DFT results

[hybrid DFT (HSE06)] bixbyite In2O3 (Ia-3), migration of the chlorine interstitial, path: the lowest for long-range travel, charge +1 (remark: a rival form or path lies close; not checked against measurements): lowest principal value of the saddle's elastic dipole less the ground state's orientation average (positive if it expands the crystal) = -4.5 eV, middle principal value of the saddle's elastic dipole less the ground state's orientation average (positive if it expands the crystal) = -1.9 eV, highest principal value of the saddle's elastic dipole less the ground state's orientation average (positive if it expands the crystal) = 8.2 eV
[hybrid DFT (HSE06)] hexagonal La2O3 (P-3m1), diffusion of lanthanum-site hafnium via lanthanum vacancies, path: the lowest for long-range travel within one plane, charge -2 (remark: a rival form or path lies close; not checked against measurements): lowest principal value of the saddle's elastic dipole less the ground state's orientation average (positive if it expands the crystal) = 5.9 eV, middle principal value of the saddle's elastic dipole less the ground state's orientation average (positive if it expands the crystal) = 9.4 eV, highest principal value of the saddle's elastic dipole less the ground state's orientation average (positive if it expands the crystal) = 26.7 eV
[RPBE] Nb, diffusion of niobium-site cobalt via niobium vacancies, path: the lowest for long-range travel (remark: an unconfirmed saddle; the same calculation in PBEsol missed its lab check): lowest principal value of the saddle's elastic dipole less the ground state's orientation average (positive if it expands the crystal) = 1.7 eV, middle principal value of the saddle's elastic dipole less the ground state's orientation average (positive if it expands the crystal) = 4.1 eV, highest principal value of the saddle's elastic dipole less the ground state's orientation average (positive if it expands the crystal) = 4.1 eV
[DFT (r2SCAN)] m-ZrO2, migration of the silicon interstitial, path: the lowest for long-range travel within one plane, charge +4 (remark: not checked against measurements): lowest principal value of the saddle's elastic dipole less the ground state's orientation average (positive if it expands the crystal) = -20.1 eV, middle principal value of the saddle's elastic dipole less the ground state's orientation average (positive if it expands the crystal) = 3.7 eV, highest principal value of the saddle's elastic dipole less the ground state's orientation average (positive if it expands the crystal) = 15.8 eV
[DFT (PBEsol)] monoclinic Ga2O3, migration of the carbon interstitial, path: the lowest for long-range travel along one line, charge 0 (remark: not checked against measurements): lowest principal value of the saddle's elastic dipole less the ground state's orientation average (positive if it expands the crystal) = -10.8 eV, middle principal value of the saddle's elastic dipole less the ground state's orientation average (positive if it expands the crystal) = 8.1 eV, highest principal value of the saddle's elastic dipole less the ground state's orientation average (positive if it expands the crystal) = 12.5 eV
[DFT (r2SCAN)] wurtzite AlN (P63mc), Ca migration by the vacancy mechanism, path: the lowest for long-range travel within one plane, on Al's site, paired with a vacancy of Al, charge -4 (remark: the pair may not be bound; not checked against measurements): lowest principal value of the saddle's elastic dipole less the ground state's orientation average (positive if it expands the crystal) = -12.5 eV, middle principal value of the saddle's elastic dipole less the ground state's orientation average (positive if it expands the crystal) = 0.3 eV, highest principal value of the saddle's elastic dipole less the ground state's orientation average (positive if it expands the crystal) = 6.3 eV
[DFT (r2SCAN)] GaAs, migration of the aluminum interstitial, path: the lowest for long-range travel, charge +1 (remark: a rival form or path lies close; this method missed its lab check): lowest principal value of the saddle's elastic dipole less the ground state's orientation average (positive if it expands the crystal) = -1.2 eV, middle principal value of the saddle's elastic dipole less the ground state's orientation average (positive if it expands the crystal) = -1.2 eV, highest principal value of the saddle's elastic dipole less the ground state's orientation average (positive if it expands the crystal) = 9.0 eV
[DFT (PBEsol)] zincblende Si0.5Ge0.5 (F-43m), migration of the chromium interstitial, an ordered alloy, path: the lowest for long-range travel, charge +1 (remark: a rival form or path lies close; not checked against measurements): lowest principal value of the saddle's elastic dipole less the ground state's orientation average (positive if it expands the crystal) = 1.4 eV, middle principal value of the saddle's elastic dipole less the ground state's orientation average (positive if it expands the crystal) = 3.8 eV, highest principal value of the saddle's elastic dipole less the ground state's orientation average (positive if it expands the crystal) = 3.8 eV
[RPBE] C54 TiSi2 (Fddd), Ru migration by the vacancy mechanism, path: the lowest for long-range travel along one line, on Ti's site, paired with a vacancy of Ti (remark: a rival form or path lies close; not checked against measurements): lowest principal value of the saddle's elastic dipole less the ground state's orientation average (positive if it expands the crystal) = -0.7 eV, middle principal value of the saddle's elastic dipole less the ground state's orientation average (positive if it expands the crystal) = 9.4 eV, highest principal value of the saddle's elastic dipole less the ground state's orientation average (positive if it expands the crystal) = 16.7 eV
[hybrid DFT (HSE06)] alpha-Al2O3 (R-3c), Pd migration by the interstitial mechanism, path: the lowest for long-range travel within one plane, charge 0 (remark: not checked against measurements): lowest principal value of the saddle's elastic dipole less the ground state's orientation average (positive if it expands the crystal) = -0.8 eV, middle principal value of the saddle's elastic dipole less the ground state's orientation average (positive if it expands the crystal) = 5.3 eV, highest principal value of the saddle's elastic dipole less the ground state's orientation average (positive if it expands the crystal) = 16.8 eV
[DFT (PBEsol)] Cu, diffusion of copper-site gallium via copper vacancies, path: the lowest for long-range travel (remark: a rival form or path lies close; this method missed its lab check): lowest principal value of the saddle's elastic dipole less the ground state's orientation average (positive if it expands the crystal) = -0.8 eV, middle principal value of the saddle's elastic dipole less the ground state's orientation average (positive if it expands the crystal) = 0.1 eV, highest principal value of the saddle's elastic dipole less the ground state's orientation average (positive if it expands the crystal) = 5.8 eV
[DD-r2SCAN] 4H-SiC (P63mc), B migration by the vacancy mechanism, path: the lowest for long-range travel within one plane, on Si's site, paired with a vacancy of Si, charge 0 (remark: a rival form or path lies close; the supercell may bias an open shell's anisotropy; not checked against measurements): lowest principal value of the saddle's elastic dipole less the ground state's orientation average (positive if it expands the crystal) = 3.7 eV, middle principal value of the saddle's elastic dipole less the ground state's orientation average (positive if it expands the crystal) = 27.8 eV, highest principal value of the saddle's elastic dipole less the ground state's orientation average (positive if it expands the crystal) = 31.8 eV